Task: estimate the r2SCAN meta-GGA result for a thin film exposing the (110) face of AlRh2Ta (thickness ~10 Å, Ga replacing the outermost Al atoms).
Answer: work function Φ 4.6 eV

Q: What does DFT-LDA give for a Ge-for-Bi substitution (GeBi) (8-fold site) in Bi5La3Mg (P6_3/mcm) (1 of 20 replaced)?
A: The DOS within ~0.4 eV of E_F is 0.586 states/eV per atom.